First-principles data

## a single Al adatom on Al(111) with Pb in a quarter of its top layer
RPBE results
remark: not checked against measurements; a lower route may have been missed; the adatom is metastable, as it's lower once it enters or rearranges the surface; the added element's arrangement is assumed
barrier for exchange with a surface atom: 0.522 eV